Computed values

1. Zr2Mn17 (Cm): r2SCAN net magnetic moment 0.00 μB/atom
2. Hf2Ta2C3 (C2/m): r2SCAN (remark: metallic, and in good metals electrons carry most of the heat) bulk over shear modulus 1.65, longitudinal sound speed 5.62 km/s, transverse sound speed 3.25 km/s, mean sound speed 3.61 km/s, Debye temperature 455 K, minimum lattice thermal conductivity 1.2 W/(m K)